First-principles data

Formula  Symmetry  System  Theory  Result
SrLaKSSe₂  Cmcm  -  GGA-PBEsol  V/N 59.3 Å3/atom
Mg2HfZrN4  P2/m  -  GGA-PBEsol  ΔE_f -1.52 eV/atom
AuSiAs  R3m  -  MS2  V/N 22.2 Å3/atom
Bi₂O₂S  Pnnm  at 16 GPa  r2SCAN meta-GGA  distance from S to its farthest first-shell neighbor 3.700 Å; volumetric strain -13.68 %